Computed values

1. InZn$_{3}$Ag$_{4}$Sr$_{2}$ (space group P$\bar{4}$m2), neutral vacancy on the Zn sublattice (4-fold site), 30-atom supercell, referenced to the pure elements: r²SCAN defect formation energy 0.70 eV
2. Ni$_{4}$Co$_{2}$PdPt$_{5}$ (space group Imm2): r²SCAN spin polarisation near the Fermi level -62.05 %, largest spin moment on one atom 2.205 μB